bare Si(001)-(2×1) surface, biaxial strain +1.5%, neutral Pb atom on Si's site, 2.44 nm² cell by RPBE//r2SCAN+rVV10 (remark: r2SCAN+rVV10 missed its lab check) -> segregation energy from the ninth atomic layer to the top atomic layer (negative if favourable) -1.82 eV, segregation energy from the ninth atomic layer to the second atomic layer (negative if favourable) -0.55 eV, segregation energy from the ninth atomic layer to the third atomic layer (between the dimer rows) (negative if favourable) -0.46 eV, segregation energy from the ninth atomic layer to the fourth atomic layer (between the dimer rows) (negative if favourable) -0.32 eV, segregation energy from the ninth atomic layer to the fourth atomic layer (under a dimer row) (negative if favourable) 0.05 eV, segregation energy from the ninth atomic layer to the sixth atomic layer (negative if favourable) -0.03 eV
non-crystalline Ga-Zn oxide of metal composition Ga:Zn = 5:1, O atom (bonded to 4 Ga; 3.01 Å from the defect) at an O vacancy (charge 0; the missing O was bonded to 3 Ga; nearest metals Ga at 1.6 Å, Ga at 1.7 Å, Ga at 2.1 Å, Zn at 2.8 Å and Ga at 3.0 Å) by LAK on r2SCAN geometries (remark: such values missed their lab check; a learned potential made the glass) -> quadrupole coupling C_Q of ¹⁷O -1.86 MHz
gas-phase abstraction Nb((CH3)3CN)(N(CH3)2)3 + CH3 → Nb((CH3)3CN)(CH3NCH2)(N(CH3)2)2 + CH4 by r2SCAN-D4//ωB97X-D3(BJ) (remark: the same calculation in ωB97M-V missed its lab check on activation energies) -> activation enthalpy at 298 K (from separated reactants, doublet path) 15.5 kJ/mol
amorphous In-Ga-Zn oxide (In:Ga:Zn = 2:1:3), Zn atom (bonded to 4 O; 2.51 Å from the defect) at an O vacancy holding two H (charge +2; as one H on metal and a hydroxyl; the missing O was bonded to 2 In and 2 Zn; nearest metals In at 2.1 Å, In at 2.2 Å, Zn at 2.6 Å, Zn at 3.1 Å and Zn at 3.2 Å) by r²SCAN (remark: not checked against measurements; a learned potential made the glass; without the cell's charged background, about 0.2 eV higher per unit of positive charge; with the core hole its sign may differ) -> initial-state Zn 1s binding-energy shift (relative to its element's mean in the defect-free film) 0.24 eV, initial-state Zn 1s binding-energy shift (relative to the same atom without the defect) 0.04 eV
reaction Ir(MeCp)(chd)* → Ir(chd)* + (MeCp)* on Ir(111) precovered with 5.6 CO per nm², 1.61 nm² cell, chd: 1,3-cyclohexadiene by harmonic transition-state theory on optB88-vdW//rev-vdW-DF2 (remark: the same calculation in rev-vdW-DF2 missed its lab check on clean surfaces' barriers; any barrier to entering the layer is left out; DFT didn't follow the whole path) -> log10 of the reaction probability per collision from the gas (300 °C, if the layer doesn't block it) -1.8
fluorinated monoclinic HfO2(001), with 7.6 bridging F per nm², S atom (bonded to H and C, and to Hf of the surface; donating an H bond to O) of intact adsorbed EtSH, coverage 0.95 per nm² by r2SCAN on r2SCAN+rVV10 geometries (remark: one of several forms of this termination; the surface is metastable, as it has a lower form) -> Bader charge of S (ground state) -0.12 e, Bader charge of S (with the core hole, counting its charge) -0.12 e, adsorbate's gain of Bader electrons with the core hole (which overstates the charge transfer) 0.20
diamond-cubic Ge in Fd-3m, As on Ge's site next to C on Ge's site, at the measured lattice, charge -1, C3v symmetry, atom: the defect's C, with 3 Ge as neighbours by r²SCAN (remark: the cell may be too small; may depend on the cell's size and k-points) -> single-atom (Einstein) wavenumber (stiffest axis, with all other atoms held) 643 cm-1, single-atom (Einstein) wavenumber (middle axis, with all other atoms held) 642 cm-1, single-atom (Einstein) wavenumber (softest axis, with all other atoms held) 187 cm-1
amorphous phase of Zn2SiO4, reaction Si-O + NH3 → Si-NH2 + H-O of one molecule with one Si-O bond, at one 1.6 Å bond picked for a low transition state, with the attacked Si bonded to 4 O, and the leaving O to 1 Si and 1 Zn at an angle of 109° to the bond by r2SCAN+rVV10 (remark: this method missed its lab check on reaction energies; a learned potential made the glass; other bonds change too; the search is unsure in glasses with a metal; includes a lasting rearrangement of the glass) -> reaction energy (from the free gas and the empty glass, negative if favourable) -0.37 eV
non-crystalline In-Ga oxide of metal composition In:Ga = 1:5, In atom (bonded to 5 O and 1 H; to 6 O without the defect; 2.08 Å from the defect) at interstitial H (charge -1; as H on metal; nearest metals Ga at 1.6 Å, In at 2.1 Å, Ga at 3.0 Å, Ga at 3.0 Å and Ga at 3.3 Å) by r²SCAN (remark: not checked against measurements; a learned potential made the glass; usually not the lowest form at this charge; without the cell's charged background, about 0.2 eV higher per unit of positive charge; with the core hole its sign may differ) -> initial-state In 1s binding-energy shift (relative to its element's mean in the defect-free film) -0.11 eV, initial-state In 1s binding-energy shift (relative to the same atom without the defect) -0.01 eV
non-crystalline Ga-Zn oxide of metal composition Ga:Zn = 1:5, Zn atom (bonded to 4 O; 2.63 Å from the defect) at interstitial H (charge +1; as a hydroxyl; nearest metals Zn at 2.4 Å, Zn at 2.5 Å, Zn at 2.5 Å, Zn at 2.6 Å and Zn at 2.6 Å) by LAK on r2SCAN geometries (remark: such values missed their lab check; a learned potential made the glass) -> quadrupole coupling C_Q of ⁶⁷Zn 17.9 MHz
fluorinated β-Ga2O3(010), with 11.6 F per nm², ligand transfer F* + SnCl4 → Cl* + SnFCl3, which hands Cl to a top Ga atom (originally bonded to 3 F and 2 O), 1.37 nm² cell by ωB97M-V//r2SCAN+rVV10 (remark: r2SCAN+rVV10 missed its lab check on barriers; a higher saddle may lie on the way; a lower path may exist; a more strongly bound state lies off this path; the barrier may be largely the molecule's release from another site; the surface is metastable, as it has a lower form) -> overall barrier (largest rise from any state to a later one, desorption included) 1.47 eV
hexagonal ruthenium in P63/mmc, #194, platinum atoms randomly occupying ruthenium lattice sites, 3.1 per 100 lattice sites by LDA on PBEsol geometries -> density of states at the Fermi level 0.90 states/(eV atom)